First-principles data

O vacancy decorated with 2 H atoms near the (001) interface of monoclinic HfO₂ on amorphous SiO₂, 2.5 Å into the monoclinic HfO2 from interface 1; hybrid DFT (HSE06) (remark: one site in one model; shallow levels aren't counted; the passivant doesn't stay bonded at the defect; its depth differs with its charge); stable charge with the Fermi level at the VBM of monoclinic HfO2 4 e; stable charge with the Fermi level at the CBM of monoclinic HfO2 -2 e